Calculated properties

Q: What does r²SCAN give for ScTi₂C₂N in I4/mmm, no. 139?
A: The modulus of rigidity (G) is 185 GPa and the Young's modulus is 442 GPa.

Q: What does r²SCAN+U give for SrAcFeReO₆ in P4/mmm, no. 123?
A: The modulus of rigidity (G) is 89 GPa and the Young's modulus is 229 GPa.

Task: estimate the r²SCAN+U result for Ti₂Si₂O₇ in P2₁/c, no. 14.
Answer: modulus of rigidity (G) 78 GPa and Young's modulus 200 GPa

Q: What does r²SCAN give for Sc₂TiN₃ in I4/mmm, no. 139?
A: The modulus of rigidity (G) is 184 GPa and the Young's modulus is 437 GPa.

Q: What does r²SCAN+rVV10 give for P2O5 in P21/m?
A: The modulus of rigidity (G) is 23.6 GPa and the Young's modulus is 57.6 GPa.
Experimentally, P2O5 (amorphous) has a shear modulus of 12.1 GPa and a Young's modulus of 31.1 GPa.

Task: estimate the r²SCAN+U result for NiTeO3 in R-3.
Answer: modulus of rigidity (G) 20 GPa and Young's modulus 49 GPa

Q: What does r²SCAN give for HB₃O₅ in P2₁, no. 4?
A: The modulus of rigidity (G) is 139 GPa and the Young's modulus is 325 GPa.

Task: estimate the r²SCAN+U result for LiCrTc2O6 in R3.
Answer: modulus of rigidity (G) 93 GPa and Young's modulus 237 GPa